First-principles data

- MnAg5Al [P4/mmm]: HSE12 theoretical energy band gap 0.0 eV